First-principles data

SOGGA gives ScBi3S6 [R-3, rhombohedral] a hole mass (harmonic mean over directions) of 0.811 m_e.

LDA gives BaZrN2 [I-42d, tetragonal] a hole mass (harmonic mean over directions) of 0.901 m_e.

r²SCAN gives ordered SnS0.5Se1.5 [C2, monoclinic] a hole mass (harmonic mean over directions) of 0.552 m_e.

PBEsol predicts that Ag2MnSiS3Se [Cm, monoclinic] has a hole mass (harmonic mean over directions) of 0.993 m_e, a shear modulus (Hill average) of 16.98 GPa, a Young's modulus (Hill average) of 46.86 GPa, a largest spin moment on one atom of 4.122 μB, a Poisson's ratio (Hill average) of 0.380 and a longitudinal speed of sound in a polycrystal of 4.354 km/s.

PBEsol gives YSc2InN4 [I4/mmm, tetragonal] (remark: doubtful) a hole mass (harmonic mean over directions) of 0.435 m_e.

PBEsol+D3(BJ) gives ordered CdS0.4Te0.6 [I-4m2, tetragonal] a hole mass (harmonic mean over directions) of 0.171 m_e.

optPBE-vdW predicts that Ba3SrH6Br2 [Cm, monoclinic] (remark: doubtful) has a hole mass (harmonic mean over directions) of 0.431 m_e.

PBEsol predicts that Cs3Rb2AuSb2 [R-3m, rhombohedral] has a hole mass (harmonic mean over directions) of 0.869 m_e, a shear modulus (Hill average) of 7.05 GPa, a Young's modulus (Hill average) of 18.37 GPa, an elastic constant C11 of 29.10 GPa and an elastic constant C12 of 12.02 GPa.

GFN1-xTB (tight binding) predicts that Cu2ZnBr4 [P-42m, tetragonal] (remark: doubtful) has a hole mass (harmonic mean over directions) of 3.389 m_e.

BEEF-vdW predicts that Te2As2S [R-3m, rhombohedral] has a hole mass (harmonic mean over directions) of 0.387 m_e, a shear modulus (Hill average) of 17.83 GPa, a Young's modulus (Hill average) of 43.56 GPa, an elastic constant C11 of 90.45 GPa and an elastic constant C12 of 18.06 GPa.

r²SCAN gives BeCd2Zn3Te6 [P3m1] a hole mass (harmonic mean over directions) of 0.336 m_e.

r²SCAN gives Cs5K3S2Se2 [Cm, monoclinic] (remark: doubtful) a hole mass (harmonic mean over directions) of 2.806 m_e.

r²SCAN predicts that Sr2MnSO6 [Fm-3m, cubic] (remark: not the ground state; doubtful) has a hole mass (harmonic mean over directions) of 0.952 m_e.

PBEsol+D3(BJ) gives ZnGa2STeSe2 [P1, triclinic] a hole mass (harmonic mean over directions) of 0.268 m_e and an energy of mixing from ZnGa2SSe3 and ZnGa2STe3 in the P1 structure of 6.707 meV/atom.

PBEsol predicts that Sr2ZrPdO6 [Fm-3m] (remark: doubtful) has a hole mass (harmonic mean over directions) of 1.979 m_e.

SCAN predicts that Rb2Ga2SiGe [P-6m2, hexagonal] (remark: doubtful: the gap is so narrow that the bands may be inverted) has a hole mass (harmonic mean over directions) of 0.054 m_e.